Computed values

Calculations on a defect pair of a fluorine substitutional on oxygen and a copper substitutional on zinc (F_O–Cu_Zn) in ZnO (zinc(II) oxide) (charge +1, spin 1/2, about Cs symmetry, nucleus: Zn with 4 O at 1.96 to 2.01 Å, 3.15 Å from the atom with the most spin, mean of 2 alike) with hybrid DFT (HSE06) (remark: the isotropic part lacks core polarization) yield an isotropic ⁶⁷Zn hyperfine coupling a of 0.73 MHz and an axial ⁶⁷Zn hyperfine coupling b (A∥ = a + 2b) of 0.61 MHz. With r2SCAN on HSE06 geometries, we obtain for a defect pair of a lithium substitutional on zinc and a fluorine substitutional on oxygen (Li_Zn–F_O) in InGaZnO4 (IGZO) (P2/m) (Ga and Zn ordered in rows, charge +2, spin 1, on the O site with 3 In and 1 Zn at a mean 2.12 Å, about C1 symmetry, nucleus: Zn with 4 O at 1.93 to 1.99 Å, 2.55 Å from the atom with the most spin) (remark: the isotropic part lacks core polarization) an isotropic ⁶⁷Zn hyperfine coupling a of -9.85 MHz and an axial ⁶⁷Zn hyperfine coupling b (A∥ = a + 2b) of 1.71 MHz.